formula	symmetry	case	functional	result
ZrOTe	P4/nmm	interstitial Te (Teᵢ)	hybrid DFT (HSE06)	charge-state transition level (+1/+2) referenced to the VBM 1.12 eV; charge-state transition level (+1/+2) under the CBM 0.17 eV; charge-state transition level (0/+1) referenced to the VBM 1.25 eV; charge-state transition level (0/+1) under the CBM 0.04 eV
Sc₂O₂S	P6₃/mmc	neutral O vacancy defect (Vac_O), O-rich	DFT (r2SCAN)	formation energy without structural relaxation 6.42 eV; ΔM_tot 0.0 μB